Computed values

| crystal | space group | system | functional | remark | result |
|---|---|---|---|---|---|
| BaIr2Sn2 | P4/nmm, tetragonal | (100) facet, film thickness 9.1 Å | optB88-vdW | - | density of electronic states g(E) within roughly 0.2 eV on either side of the Fermi level 0.591 states/eV per atom |
| cubic double perovskite Ba2YMoO6 | - | (110) facet, film thickness 11.8 Å | r2SCAN+SOC | - | density of electronic states g(E) within roughly 0.2 eV on either side of the Fermi level 0.529 states/eV per atom |
| HfZrTi2As2 | I4mm, tetragonal | (100) facet, film thickness 5.6 Å | r2SCAN+SOC | - | density of electronic states g(E) within roughly 0.2 eV on either side of the Fermi level 1.251 states/eV per atom |
| ThCr2Si2-type SrRh2As2 | - | (101) facet, film thickness 11.4 Å | GGA-PBEsol | - | density of electronic states g(E) within roughly 0.2 eV on either side of the Fermi level 0.426 states/eV per atom |
| CaPtAl | Pnma, orthorhombic | (100) facet, film thickness 14.2 Å | HSE | - | density of electronic states g(E) within roughly 0.2 eV on either side of the Fermi level 0.473 states/eV per atom |
| RhAl8 | I4/mmm, tetragonal | - | r²SCAN | - | density of electronic states g(E) within roughly 0.2 eV on either side of the Fermi level 0.452 states/eV per atom |
| Ca5PdAg4 | P4/mmm | (101) surface, 3.5 Å film | HSE | - | density of electronic states g(E) within roughly 0.2 eV on either side of the Fermi level 0.628 states/eV per atom |
| Pt3Ag2 | I4/mmm | (101) surface, 8.3 Å film | DFT-LDA | - | density of electronic states g(E) within roughly 0.2 eV on either side of the Fermi level 0.926 states/eV per atom |
| ScHfAu4 | - | slab cut parallel to the (010) plane, film thickness ca. 9 Å, Miller indices {100} in the underlying tetragonal lattice, Ag substitution at the outermost Au positions | r²SCAN | - | density of electronic states g(E) within roughly 0.2 eV on either side of the Fermi level 0.463 states/eV per atom |
| Pb8Te | - | slab cut parallel to the (001) plane, around 10 Å in thickness | GGA-PBEsol | - | density of electronic states g(E) within roughly 0.2 eV on either side of the Fermi level 0.520 states/eV per atom |
| Ta5Mo4Ni | P4/mmm, tetragonal | (101) facet, film thickness 9.4 Å | vdW-DF2 | - | density of electronic states g(E) within roughly 0.2 eV on either side of the Fermi level 1.034 states/eV per atom |
| CrB-type yttrium monosilicide | - | - | GGA-PBEsol | - | density of electronic states g(E) within roughly 0.2 eV on either side of the Fermi level 0.532 states/eV per atom; average vF 4.216 10⁵ m/s |
| Zr5RhZn4 | P4/mmm, tetragonal | - | BEEF-vdW | - | density of electronic states g(E) within roughly 0.2 eV on either side of the Fermi level 0.537 states/eV per atom |
| Cu5Al | - | (10-10) film, about 8 Å thick ({11-20} on the underlying hexagonal axes), with Ru for the outermost Cu | HSE | - | density of electronic states g(E) within roughly 0.2 eV on either side of the Fermi level 0.386 states/eV per atom |
| Sc2ZrO | Cmmm, orthorhombic | (100) facet, film thickness 7.2 Å | r2SCAN+D3(BJ)-ATM | - | density of electronic states g(E) within roughly 0.2 eV on either side of the Fermi level 0.917 states/eV per atom |
| Mg8Pd2Sn3 | Cmmm, orthorhombic | (100) facet, film thickness 8.7 Å | optB86b-vdW | doubtful | density of electronic states g(E) within roughly 0.2 eV on either side of the Fermi level 0.372 states/eV per atom |
| fcc nickel | - | (001) facet, film thickness 12.1 Å | GGA-PBEsol | - | density of electronic states g(E) within roughly 0.2 eV on either side of the Fermi level 1.686 states/eV per atom; near-EF spin polarization -79.09 %; max. atomic spin moment ms 0.722 μB |
| Sr8Ca | I4/mmm, tetragonal | (001) facet, film thickness 5.9 Å | BLYP | doubtful | density of electronic states g(E) within roughly 0.2 eV on either side of the Fermi level 1.405 states/eV per atom |
| Sr2Mg6Sn3 | P-62m, hexagonal | (10-10) facet, film thickness 7.5 Å | HSE | doubtful | density of electronic states g(E) within roughly 0.2 eV on either side of the Fermi level 0.270 states/eV per atom |
| TaNb2Mo3 | Pmma, orthorhombic | (100) facet, film thickness 9.1 Å | r2SCAN+SOC | doubtful | density of electronic states g(E) within roughly 0.2 eV on either side of the Fermi level 0.835 states/eV per atom |
| Zr2Ni4ZnAl | P-3m1, trigonal | (11-20) facet, film thickness 10.1 Å | GGA-PBEsol | - | density of electronic states g(E) within roughly 0.2 eV on either side of the Fermi level 0.722 states/eV per atom |
| Ba4PtP | C2/c, monoclinic | (001) facet, film thickness 9.5 Å | r2SCAN+SOC | - | density of electronic states g(E) within roughly 0.2 eV on either side of the Fermi level 0.842 states/eV per atom |
| Ba2O | P4/nmm, tetragonal | (100) facet, film thickness 5.1 Å | MS-PBEl | - | density of electronic states g(E) within roughly 0.2 eV on either side of the Fermi level 1.095 states/eV per atom |
| Y5InTe4 | I4/m, tetragonal | - | r2SCAN+SOC | - | density of electronic states g(E) within roughly 0.2 eV on either side of the Fermi level 0.395 states/eV per atom |
| CaMgCu | P4/nmm, tetragonal | (100) facet, film thickness 4.2 Å | GGA-PBEsol | doubtful | density of electronic states g(E) within roughly 0.2 eV on either side of the Fermi level 0.508 states/eV per atom |
| BaPt4Si4 | I4/m, tetragonal | - | DFT-LDA | - | density of electronic states g(E) within roughly 0.2 eV on either side of the Fermi level 0.278 states/eV per atom |
| Mg4Cu2Zn | R-3m, rhombohedral | (0001) facet, film thickness 7.0 Å | DFT-LDA | doubtful | density of electronic states g(E) within roughly 0.2 eV on either side of the Fermi level 0.388 states/eV per atom |
| LiMoOsAl | F-43m, cubic | (110) facet, film thickness 8.5 Å | GGA-PBEsol | - | density of electronic states g(E) within roughly 0.2 eV on either side of the Fermi level 0.708 states/eV per atom |
| HfTa2Nb2C5 | C2/m, monoclinic | (010) facet, film thickness 9.0 Å | GGA-PBEsol | - | density of electronic states g(E) within roughly 0.2 eV on either side of the Fermi level 0.301 states/eV per atom |
| Ir2Ni3 | R-3m, rhombohedral | (10-11) facet, film thickness 4.5 Å | r²SCAN | - | density of electronic states g(E) within roughly 0.2 eV on either side of the Fermi level 1.236 states/eV per atom; near-EF spin polarization -40.41 %; max. atomic spin moment ms 1.026 μB |
| Y8Al | I4/mmm, tetragonal | (101) facet, film thickness 8.7 Å | GGA-PBEsol | - | density of electronic states g(E) within roughly 0.2 eV on either side of the Fermi level 1.703 states/eV per atom |
| HfZrCSb | P-3m1 | (11-20) surface, 5.1 Å film | GGA-PBEsol | - | density of electronic states g(E) within roughly 0.2 eV on either side of the Fermi level 0.586 states/eV per atom |